Simulation summary

* chlorine-passivated Si₀.₅Ge₀.₅(100)-2×1 surface with a single Cl bonded to every dimer atom, etch step H(g) → H (on the site's neighbour Si), with none of the surface's bonds parted (the first reaction of H• near the Si-Si back bond of (*Si)2SiCl2; once the site has reacted with 1 Cl2), near the site: one Si that starts bonded to Si at 2.33, Si at 2.35, Si at 2.35 and Ge at 2.41 Å, 1.22 nm² cell: HSE06-D3(BJ)//r²SCAN+rVV10 with a CCSD(T) cluster correction (remark: this method missed its lab check on barriers; another bond may react more easily; includes the strain of a crowded layer; one random arrangement of the alloy; semilocal DFT tends to lower or remove radicals' barriers; the saddle may be that of another motion) activation barrier (from the adsorbed state) 0.15 eV, transition-state energy (relative to the separated reactants) 0.13 eV, overall barrier (largest rise from any state to a later one) 0.15 eV
* (101) face of α-cristobalite (SiO₂) bearing 4.9 single silanols (≡Si–OH) per square nanometre, reaction Al-O-H* + LaCp3 → Al-O-La(C5H5)2* + CpH (next cycle's ligand exchange; following O-H* + AlMe3 → O-AlMe2* + CH4 and then O-AlMe2* + H2O → O-AlMe(OH)* + CH4 and then O-AlMe(OH)* + H2O → O-Al(OH)2* + CH4; the grafted Al is bonded to one O and one OH of the surface), lateral cell size 1.63 nm²: r²SCAN+rVV10 (remark: this method missed its lab check on barriers; the reference surface relaxed to a lower form; the starting fragment isn't quite the equation's) activation barrier (from the adsorbed state) 0.47 eV, transition-state energy (relative to the separated reactants) -1.12 eV, reverse barrier (from the adsorbed products) 0.64 eV, overall barrier (largest rise from any state to a later one, desorption included) 0.92 eV
* Si(100)-(2×1):H with one H per dimer atom, etch step (*Si)2(*SiH)SiBr + Br2(g) → (*Si)2SiBr2 + *SiHBr (Br2 breaking the Si-Si dimer bond), 1.18 nm² slab model: r²SCAN+rVV10 (remark: this method missed its lab check on barriers; a lower path may exist; for an etchant aimed at that atom, though a free one may go elsewhere) activation barrier (from the adsorbed state) 0.46 eV, transition-state energy (relative to the separated reactants) 0.09 eV, overall barrier (largest rise from any state to a later one) 0.46 eV
* chlorinated α-Al₂O₃(0001) (5.1 nm⁻² terminal Cl, 5.1 nm⁻² bridging OH), reaction O-H* + AlMe3 → O-AlMe2* + CH4 (first ligand exchange), lateral cell size 1.37 nm²: HSE06-D3(BJ)//r²SCAN+rVV10 (remark: r2SCAN+rVV10 missed its lab check on barriers) activation barrier (from the adsorbed state) 1.26 eV, transition-state energy (relative to the separated reactants) 0.66 eV, reverse barrier (from the adsorbed products) 2.74 eV, overall barrier (largest rise from any state to a later one, desorption included) 1.26 eV
* otherwise clean Ge(001)-(2×1) surface, reaction AsH* → As* + H* (decomposition of an adsorbed fragment; the group's H moves to a surface Ge atom that is three or more bonds from its site) bridging neighbouring atoms of two dimers in one row (Ge and Ge), lateral cell area of 2.56 nm²: HSE06-D3(BJ)//r²SCAN+rVV10 (remark: r2SCAN+rVV10 missed its lab check on barriers; a spin crossing wasn't calculated; its electronic state is in doubt; other bonds change too; the surface rearranged as it relaxed) activation barrier 1.22 eV, reverse barrier 1.52 eV
* Ru(10-10) with 4.4 F per nm² on its terrace, etch step *RuO3 + *F → RuO3F(g) (the Ru is an adatom, and takes F from the terrace), 0.92 nm² cell: RPBE//r²SCAN+rVV10 (remark: not checked against measurements; its electronic state is in doubt; r2SCAN+rVV10's magnetism here may be an artefact; the saddle may be that of another motion) activation barrier 0.12 eV, reverse barrier (from the adsorbed products) 0.38 eV
* fluorine-terminated m-ZrO₂(1̄11) with a F surface density of 18.0 nm⁻², ligand transfer F* + Si(CH3)3(NMe2) → NMe2* + SiF(CH3)3, which hands NMe2 to a top Zr atom (originally bonded to 5 F and 3 O), A = 1.33 nm² per surface cell: HSE06-D3(BJ)//r²SCAN+rVV10 (remark: r2SCAN+rVV10 missed its lab check on barriers; a lower path may exist; the starting site has a lower form; the surface is metastable, as it has a lower form) activation barrier (from the adsorbed state) 1.16 eV, transition-state energy (relative to the separated reactants) 0.48 eV, reverse barrier (from the adsorbed products) 0.97 eV, overall barrier (largest rise from any state to a later one, desorption included) 1.16 eV
* fluorine-terminated m-HfO₂(1̄11) with a F surface density of 18.3 nm⁻², ligand transfer F* + Htfac → tfac* + HF (tfac = trifluoroacetylacetonate), which hands tfac to a top Hf atom (originally bonded to 5 F and 3 O), A = 1.31 nm² per surface cell: r²SCAN+rVV10 (remark: this method missed its lab check on barriers; the barrier may be largely the molecule's release from another site; the starting site has a lower form; the surface is metastable, as it has a lower form) activation barrier (from the adsorbed state) 1.64 eV, transition-state energy (relative to the separated reactants) 0.53 eV, reverse barrier (from the adsorbed products) 0.06 eV
* amorphous Si₃N₄ slab bearing 4.3 NH₂ and 4.3 NH per square nanometer of surface, etch step (*N)3Si(OH) + H2O(g) → (*N)2Si(OH)2 + *NH (H2O breaking the Si-N back bond), Si site with initial bond lengths Si-O 1.65 Å and Si-N 1.73, 1.78, 1.79 Å, breaking the 1.79 Å bond, 1.16 nm² cell: HSE06-D3(BJ)//r²SCAN+rVV10 (remark: r2SCAN+rVV10 missed its lab check on barriers; its edge-sharing tetrahedra may be unusually reactive; one patch of a glass that a learned potential made; one site of one small amorphous model; the surface is metastable, as it has a lower form) activation barrier (from the adsorbed state) 1.11 eV, transition-state energy (relative to the separated reactants) 0.30 eV, reverse barrier 1.91 eV
* bare ZnS(110) of the F4̄3m zinc-blende polymorph, etch step SF6(g) → F and SF5, at the surface (SF6 breaking its S-F bond), A = 1.22 nm² per surface cell: HSE06-D3(BJ)//r²SCAN+rVV10 (remark: not checked against measurements; a lower path may exist; its electronic state is in doubt; no saddle was found; other bonds change too) activation barrier (from the adsorbed state) 2.61 eV, overall barrier (largest rise from any state to a later one) 2.61 eV